According to ωB97M-V//ωB97X-D3(BJ), the gas-phase abstraction TaH3Cp2 + F → TaH2Cp2 + HF (remark: this method missed its lab check on transition metals' reaction enthalpies; strong spin-orbit coupling is left out) has a heat of reaction ΔH at 298 K of -301.5 kJ/mol, a ΔG_rxn (100 °C, 1 bar) of -309.9 kJ/mol, a ΔG_rxn (200 °C, 1 bar) of -312.1 kJ/mol, a ΔG_rxn (300 °C, 1 bar) of -314.2 kJ/mol and a ΔG_rxn (400 °C, 1 bar) of -316.3 kJ/mol.